With r2SCAN+rVV10//rev-vdW-DF2, we obtain for the reaction Ir(CH<sub>2</sub>CHCH<sub>2</sub>)(CO)<sub>3</sub>* + O* → Ir(CH<sub>2</sub>CHCH)(CO)<sub>3</sub>* + OH* on the Ir(111) surface (remark: the same calculation in rev-vdW-DF2 missed its lab check; a bond is so stretched that an adsorbate may be little more than its pieces; a ligand is bound by another atom than usual) an activation barrier from the separately adsorbed reactants of 1.43 eV.
With LAK on r2SCAN geometries, we obtain for an In atom (neighbours O at 2.03, 2.10, 2.15, 2.40 and 2.53 Å; H at 1.92 Å; nearest metal Zn at 3.00 Å; 1.92 Å from the defect) at interstitial H (charge -1; as H on metal; nearest metals In at 1.9 Å, In at 2.0 Å, Zn at 3.3 Å, Zn at 3.3 Å and Ga at 3.3 Å) in InGaZnO<sub>4</sub> in the amorphous phase (remark: such values missed their lab check, which had only other elements; a learned potential made the glass; usually not the lowest form at this charge) a quadrupole coupling C_Q of ¹¹⁵In of -260 MHz and a field-gradient asymmetry η of 0.36.
Calculations on interstitial Au (Au<sub>i</sub>) in 2H-WSe<sub>2</sub> (chemical potentials referenced to the elemental phases) with r2SCAN+rVV10 with HSE06 band edges (remark: a lower state may be missing; not checked against measurements) yield a formation energy with Fermi level in mid gap of 2.94 eV and a most stable charge with Fermi level in mid gap of 1 e.
Calculations on Ti on Ge's site in alpha-GeSe [Pnma] with r2SCAN+rVV10 (remark: the spin is unsure) yield a unpaired electrons (charge +2) of 0.0, a unpaired electrons (charge +1) of 1, a unpaired electrons (charge 0) of 2, a unpaired electrons (charge -2) of 2, a local moment on the Ti atom (charge +1, in its PAW sphere) of 0.95 μB and a local moment on the Ti atom (charge 0, in its PAW sphere) of 1.47 μB.
Calculations on a surface O atom (bonded to 3 Hf, and to Hf of the adsorbate; 0.9 Å below the adsorbate-free surface's top heavy atom) beside the adsorbed product of the step O-H* + O-HfBr3* → (O)2HfBr2* + HBr (earlier: HfBr4 binds at O-H and loses Br as HBr) on hydroxylated monoclinic HfO2(-111), with 2.3 terminal OH and 2.3 bridging OH per nm² (coverage 0.76 per nm²) with HSE06 ΔSCF on r2SCAN+rVV10 geometries (remark: its lab check passed, but had no case like this; the product may have lower forms) yield a core-level O 1s binding energy (from the vacuum level of the adsorbate-free surface, calibrated to one measured line) of 535.43 eV and a core-level O 1s binding-energy shift (relative to the substrate's own line) of 0.23 eV.
Calculations on a 2-atom W cluster on α-cristobalite SiO2(101) with 4.9 single silanols per nm² with r2SCAN+rVV10 (remark: this method missed its lab check; reactions weren't searched for, so a lower one may exist) yield an energy of a form that breaks surface bonds, relative to the lowest intact form of -2.14 eV.
Calculations on the gas-phase ion-pair formation e⁻ + Ni(PF3) → Ni⁺ + PF3⁻ + e⁻ with r2SCAN-D4//ωB97X-D3(BJ) (remark: not checked against measurements) yield a thermochemical threshold energy at 0 K of 10.09 eV.
With rev-vdW-DF2//PBE0-D3(BJ), we obtain for the gas-phase reaction Ir(EtCp)(cod) → Ir(cod) + EtCp (cod: 1,5-cyclooctadiene) (remark: not checked against measurements) a reaction enthalpy at 298 K of 438.4 kJ/mol.
With r2SCAN on r2SCAN+rVV10 geometries, we obtain for the reaction Si-N + H2O → Si-OH + H-N of one molecule with one Si-N bond in Si<sub>4</sub>O<sub>5</sub>N<sub>2</sub> glass (one 1.75 Å bond picked for low TS energy and forming Si–N–Si angles of 115° and 129°, with 2 O and 2 N on the attacked Si and 3 Si on the leaving N) (remark: the same calculation in r2SCAN+rVV10 missed its lab check on reaction energies; a learned potential made the glass; the attacked bond doesn't fully break) a reaction energy (from the free gas and the empty glass, negative if favourable) of -0.25 eV.
With rev-vdW-DF2, we obtain for Pd [Fm-3m] (remark: only collinear orders in a small cell were searched) a net magnetic moment per formula unit of 0.23 μB and a largest atomic moment of 0.23 μB.
With PBEsol ΔSCF on r2SCAN geometries, we obtain for an indium–phosphorus divacancy (V<sub>In</sub>–V<sub>P</sub>) in cubic InP [F-43m] (charge -2, atom: P with 3 In at 2.52 to 2.53 Å, 2.2 Å from the defect) (remark: such values missed their lab check, which had only other elements; one k-point can split like atoms by about 0.3 eV) a core-level P 2p binding-energy shift (relative to the perfect crystal) of -0.99 eV.
With PBE0-D3(BJ) on r2SCAN+rVV10 geometries, we obtain for the reaction Si-N + CH3OH → Si-OCH3 + H-N of one molecule with one Si-N bond in amorphous hydrogenated silicon carbonitride (a-SiCN:H) containing 39 at.% hydrogen (Si<sub>36</sub>N<sub>22</sub>C<sub>28</sub>H<sub>54</sub> model) (single representative site, d(Si–N) = 1.77 Å, attacked Si coordination: 1 N + 3 C, leaving N coordination: 3 Si, ∠Si–N–Si = 113° and 119° to the breaking bond) (remark: the same calculation in r2SCAN+rVV10 missed its lab check on reaction energies; the glass is a bond-switching model) a reaction energy (from the free gas and the empty glass, negative if favourable) of 0.54 eV.
Calculations on monoclinic (P21/c) ZrO2 with Ce on 6.25% of the cation sites (clamped to the polar phase's (001) plane at 0% biaxial strain, in its own lowest orientation, one quasi-random Zr30Ce2O64 cell) with r2SCAN+rVV10 (remark: not checked against measurements) yield a shortest edge of the pseudocubic cell of 5.088 Å, a middle edge of the pseudocubic cell of 5.289 Å and a longest edge of the pseudocubic cell of 5.297 Å.
With rev-vdW-DF2 on r2SCAN+rVV10 geometries, we obtain for the reaction Si-N + HF → Si-F + H-N of one molecule with one Si-N bond in amorphous SiBCN with 8% H (modelled as Si28B24N54C8H10) (mean over 3 typical bonds) (remark: the same calculation in r2SCAN+rVV10 missed its lab check on reaction energies; the glass is a bond-switching model; this glass's gap and easiest reactions may be those of defects; many such bonds gave no path; at some sites the attacked bond doesn't fully break) a reaction energy (from the free gas and the empty glass, negative if favourable) of -0.09 eV.
With optB88-vdW//rev-vdW-DF2, we obtain for the reaction Rh(cod)(Cp)* → Rh(cyclo[CH2CH2CHCHCH2CHCHCH])(Cp)* + H* on Rh(111) (cod: 1,5-cyclooctadiene) (remark: the same calculation in rev-vdW-DF2 missed its lab check) an activation barrier from the adsorbed reactant of 0.77 eV and an energy of the transition state relative to the gas-phase reactant of -0.73 eV.
With scalar-relativistic CCSD(T), we obtain for a free pair of neutral beryllium and mercury atoms (lowest state found, E(AB) − E(A) − E(B)) (remark: not checked against measurements) an interaction energy (1.8 Å apart) of 2.322 eV, an interaction energy (2 Å apart) of 1.082 eV, an interaction energy (2.2 Å apart) of 0.498 eV, an interaction energy (2.4 Å apart) of 0.230 eV and an interaction energy (2.6 Å apart) of 0.106 eV.